Within PET-MAD-S 1.6 (machine-learned potential), a neutral Ti vacancy in Ti3Nb3Ge2Si in P31m (27-atom cell, from the pure elements) is found to have a formation energy of 2.45 eV.